First-principles data

1. amorphous In-Ga-Zn oxide (In:Ga:Zn = 4:1:1), Ga atom (bonded to 5 O; 3.86 Å from the defect) at interstitial H (charge +1; as a hydroxyl; nearest metals Zn at 2.5 Å, In at 2.6 Å, Ga at 2.6 Å, In at 2.7 Å and In at 3.0 Å): LAK on r2SCAN geometries (remark: such values missed their lab check; a learned potential made the glass) C_Q(⁷¹Ga) 15.1 MHz
2. tetragonal PbTiO3(001) film (space group P4mm) between two short-circuited SrO-terminated SrRuO3(001) electrodes, 17 cation planes thick, ending in TiO2, cubic perovskite SrRuO3 strained to fit the film, abrupt single-domain model, planes counted from the interface that the polarization points away from: r2SCAN+rVV10 (remark: not checked against measurements) cation ⟨q_Bader⟩ in cation layer 1 2.31 e, cation ⟨q_Bader⟩ in cation layer 2 1.44 e, cation ⟨q_Bader⟩ in cation layer 3 2.32 e, cation ⟨q_Bader⟩ in cation layer 4 1.44 e, cation ⟨q_Bader⟩ in cation layer 5 2.32 e, cation ⟨q_Bader⟩ in cation layer 6 1.44 e
3. In-Ga-Zn oxide (amorphous, 2:2:1 metal atomic ratio), O atom (neighbours In at 2.09 Å (which has 5 O), In at 2.10 Å (6 O), In at 2.10 Å (3 O); 3.03 Å from the defect) at interstitial H (charge -1; as H on metal; nearest metals In at 1.7 Å, In at 3.1 Å, In at 3.2 Å, Ga at 3.4 Å and Ga at 3.5 Å): HSE06 ΔSCF on r2SCAN geometries (remark: not checked against measurements; a learned potential made the glass; usually not the lowest form at this charge; includes a lasting rearrangement of the glass; without the cell's charged background, about 0.2 eV higher per unit of positive charge) O 1s binding energy relative to the average for oxygen in the defect-free film -1.01 eV
4. amorphous SiO2 capacitor with TiN(001) electrodes and 1.7 excess O atoms per nm², Si atom (bonded to 5 O at 1.71 to 1.90 Å and 1 N at 1.98 Å; bonded to the added O; 2.1 Å into the amorphous SiO2 from the electrode's outer plane) at interstitial O (2.0 Å into the amorphous SiO2 from the electrode's outer plane) in a stack: r2SCAN (remark: one small model of the interface) Bader partial charge q of silicon (ground state) 3.31 e, number of screening electrons drawn onto the core-hole atom in states within roughly 1 eV of the Fermi energy 0.06
5. reaction MoCp(CO)2(NO)* → MoCp(CO)(NO)* + CO* on Mo(110): harmonic transition-state theory on rev-vdW-DF2 (remark: this method missed its lab check on barriers; it probably has a faster way to split) log10 k_fwd (s⁻¹) at 200 °C 7.5, log10 k_fwd (s⁻¹) at 300 °C 8.5, log10 k_fwd (s⁻¹) at 400 °C 9.2, log10 of the reverse rate coefficient in s⁻¹ per surface site at 300 °C, for unit coverages of the reacting species 6.7, log10 of the reactive uptake coefficient per gas-surface collision at T = 300 °C 0.0
6. α-cristobalite SiO2(101) with 4.9 Q3 silanols (single Si-OH) per nm², reaction Sn-O-H* + HfCl4 → Sn-O-HfCl3* + HCl (next cycle's ligand exchange; following O-H* + SnCl4 → O-SnCl3* + HCl and then O-SnCl3* + H2O → O-SnCl2(OH)* + HCl and then O-SnCl2(OH)* + H2O → O-SnCl(OH)2* + HCl and then O-SnCl(OH)2* + H2O → O-Sn(OH)3* + HCl; the grafted Sn is bonded to one O and one OH of the surface), surface cell area 1.63 nm²: ωB97M-V//r2SCAN+rVV10 (remark: r2SCAN+rVV10 missed its lab check on barriers; a lower path may exist) activation energy with respect to the adsorbed reactant 1.04 eV, saddle-point energy relative to the separated reactants -0.84 eV, reverse reaction barrier relative to the adsorbed product state 0.04 eV, overall activation energy, largest rise from any state to a later one, with desorption included 1.44 eV
7. hydroxylated wurtzite ZnO(0001) with a bridging OH density of 5.6 × 10¹⁴ cm⁻², O atom (in ClMoO2; bonded to Mo) of the adsorbed product of the step O-H* + MoO2Cl2 → O-MoO2Cl* + HCl, surface coverage 0.92 nm⁻²: HSE06 ΔSCF on r2SCAN+rVV10 geometries (remark: not checked against measurements; the slab has an unscreened polarization field; the product may have lower forms; less sure, as electrons probably drifted into a level that the hole pulls down) O 1s BE shift (reference: O attached to Mo in MoO2Cl2 vapor) -4.29 eV
8. TaCl3* → TaCl2* + Cl* on the Si-terminated TaSi2(10-12) surface: harmonic transition-state theory on optB88-vdW//rev-vdW-DF2 (remark: the same calculation in rev-vdW-DF2 missed its lab check on barriers; the surface itself rearranges; the saddle is mainly another motion than the bond's breaking) log10 k_fwd (s⁻¹) at 200 °C 8.2, log10 k_fwd (s⁻¹) at 300 °C 9.0, log10 k_fwd (s⁻¹) at 400 °C 9.6
9. a-SiO_x with x = 1.75 (simulation cell: Si40O70), reaction Si-Si + HF → Si-F + H-Si of one molecule with one Si-Si bond, breaking one 2.37 Å bond picked to give a low-energy transition state, where the target Si bonds to 3 O and 1 Si and the outgoing Si to 3 O and 1 Si, making angles of 107°, 110° and 112° with the bond being broken: rev-vdW-DF2 on r2SCAN+rVV10 geometries (remark: the same calculation in r2SCAN+rVV10 missed its lab check on reaction energies; the glass is a bond-switching model) net reaction energy E_rxn (reference: molecule in vacuum and empty glass matrix, negative values favorable) -1.32 eV
10. aqueous cleavage of the Ge-F bond of [GeF5-F]²⁻ by water, 3 further explicit waters, in pure water, dissociative path: ωB97M-V/SMD//B3LYP-D4 (remark: this method missed its lab check; continuum solvation is poor at so high a charge) Gibbs free energy of association of the separated reactants into the reactant complex at 25 °C 7.0 kJ/mol, Gibbs energy of the first transition state relative to the separated reactants (Ge-F breaks, 25 °C) 93.8 kJ/mol, intermediate-state free energy ΔG measured from the separate reactants at 25 °C (bond ruptured, nothing bound in its place) 90.4 kJ/mol, G(product complex) − G(separated reactants) at 25 °C 33.1 kJ/mol
11. diamond cubic Si (Fd-3m), Zn on Si's site next to Zn on Si's site, charge 0, spin 1, about D3d symmetry, nucleus: Si with 4 Si at 2.35 to 2.36 Å, 3.8 Å from the atom with the most spin, mean of 12 alike: DD-PBE0 on HSE06 geometries (remark: the ground state is unsure; probably depends on the cell's size; the isotropic part lacks core polarization) ²⁹Si isotropic hyperfine coupling constant -1.84 MHz, b(²⁹Si) (A∥ = a + 2b) -1.36 MHz
12. amorphous oxide of In and Ga in the atomic ratio 1:5, Ga atom (bonded to 5 O; to 6 O without the defect; 3.44 Å from the defect) at interstitial H (charge -1; as H on metal; nearest metals Ga at 1.6 Å, Ga at 2.0 Å, Ga at 2.4 Å, In at 3.1 Å and Ga at 3.2 Å): HSE06 on r2SCAN geometries (remark: such values missed their lab check; a learned potential made the glass; usually not the lowest form at this charge) C_Q(⁷¹Ga) 26.0 MHz
13. monolayer GeSe in the SnS structure, in a form with no polar shift, on the polar form's lattice: r2SCAN (remark: not checked against measurements; the gap closes away from the polar form, so it's sensitive to the k-mesh) E − E_polar 737.56 meV per 4-atom cell
14. amorphous In2O3, O atom (bonded to 3 In; 3.67 Å from the defect) at interstitial H (charge -1; as a hydroxyl; nearest metals In at 2.5 Å, In at 2.5 Å, In at 2.6 Å, In at 2.8 Å and In at 2.8 Å): r2SCAN (remark: not checked against measurements; a learned potential made the glass; it may ionize in a larger cell; metals trap two of the electrons, and in HSE06 such forms are almost never as stable as charge +1; includes a lasting rearrangement of the glass; without the cell's charged background, about 0.2 eV higher per unit of positive charge; with the core hole its sign may differ) O 1s XPS binding energy shift (initial-state approximation) referenced to the mean of all O sites in the defect-free film -0.55 eV, O 1s binding energy shift without final-state effects, relative to the same atom in the absence of the defect -0.01 eV
15. aqueous [GeF4(OH)2]²⁻, octahedral, singlet: ωB97M-V/SMD//B3LYP-D4 with 12 explicit outer waters total intrinsic atomic orbital (IAO) charge on the outer waters -0.45 e
16. amorphous InGaZnO4 with a surface OH concentration of 6.9 per nm², reaction O-Ta(NMe2)4* + H2O → O-Ta(NMe2)3(OH)* + HNMe2 (co-reactant's ligand exchange; following O-H* + Ta(NMe2)5 → O-Ta(NMe2)4* + HNMe2; the grafted Ta is bonded to two O of the surface), surface cell area 1.16 nm²: RPBE//r2SCAN+rVV10 (remark: r2SCAN+rVV10 missed its lab check on barriers; a higher saddle may lie on the way; a lower path may exist; one patch of a glass that a learned potential made; the barrier may be largely the molecule's release from another site) activation energy with respect to the adsorbed reactant 1.34 eV, saddle-point energy relative to the separated reactants 1.13 eV, reverse reaction barrier relative to the adsorbed product state 2.24 eV